Compound, Space group, Case, Functional, Remark, Net spin moment of the cell [μB], Largest spin moment on one atom [μB]
trigonal silicon phosphide (SiP), P-3m1, "neutral P-site vacancy, supercell size: 36 atoms", rVV10, doubtful, 0.332, 0.029